DFT results

Formula & Symmetry & System & Method & Remark & Result \\
\hline
Hf2 Nb1 Sn3 Ti2(001) surface & C2/m, no. 12 & - & RPBE & relaxed again to a volume 9% larger than its try's & adsorption energy of Cl by RPBE -2.24 eV; adsorption energy of OH by RPBE -2.03 eV; adsorption energy of Cl less that of OH by RPBE -0.21 eV \\
CsCl-type CoAl(110) surface & - & - & RPBE & - & adsorption energy of Cl by RPBE -1.15 eV; adsorption energy of OH by RPBE -0.39 eV; adsorption energy of Cl less that of OH by RPBE -0.76 eV \\
As1 Mg1 Ni1(101) surface & Pnma, no. 62 & - & RPBE & - & adsorption energy of Cl by RPBE -1.83 eV \\
UAl2Si2 & Cmmm & (010) surface & RPBE & - & adsorption energy of Cl by RPBE -1.05 eV; adsorption energy of OH by RPBE -0.84 eV \\
Ni6Sn2GeSi & P-6m2 & (0001) surface & RPBE & - & adsorption energy of Cl by RPBE -0.89 eV; adsorption energy of OH by RPBE 0.23 eV; adsorption energy of Cl less that of OH by RPBE -1.13 eV \\
Hf12Ti9Mo4Sn15 & P-31m & (0001) surface & RPBE & relaxed again to a volume 9% larger than its try's & adsorption energy of Cl by RPBE -2.32 eV; adsorption energy of OH by RPBE -2.14 eV; adsorption energy of Cl less that of OH by RPBE -0.18 eV \\
Al2 Ni1 Pt1(110) surface & Fm-3m, no. 225 & - & RPBE & - & adsorption energy of Cl by RPBE -0.84 eV; adsorption energy of OH by RPBE -0.65 eV; adsorption energy of Cl less that of OH by RPBE -0.18 eV \\
Be2 Co1 Ni1(110) surface & Fm-3m, no. 225 & - & RPBE & - & adsorption energy of Cl by RPBE -1.25 eV; adsorption energy of OH by RPBE -0.85 eV; adsorption energy of Cl less that of OH by RPBE -0.40 eV \\
Sn1 Ti2(11-20) surface & P63/mmc, no. 194 & - & RPBE & - & adsorption energy of Cl by RPBE -2.32 eV; adsorption energy of OH by RPBE -2.00 eV; adsorption energy of Cl less that of OH by RPBE -0.32 eV \\
Al1 Zn1(102) surface & P4/nmm, no. 129 & - & RPBE & - & adsorption energy of Cl by RPBE -1.06 eV; adsorption energy of OH by RPBE -0.72 eV; adsorption energy of Cl less that of OH by RPBE -0.34 eV \\